AlCl₄ adsorbed on θ-CuAl₂(001) with Al termination by RPBE//rev-vdW-DF2 (remark: the same calculation in rev-vdW-DF2 missed its lab check; some starts fell apart, so it may be short-lived) => formation energy relative to Al(s), HCl(g) and H₂(g) -5.17 eV